GGA-PBEsol predicts that HgS (P63mc) has a density of 7.564 g/cm³, a mean distance to the nearest neighbour of 2.549 Å, a lattice constant a of 4.165 Å, a lattice constant c of 13.60 Å and a mean distance from the Hg site to its 4 nearest neighbours of 2.550 Å. In experiments on HgS (phase not stated), the density is 7.73 g/cm³.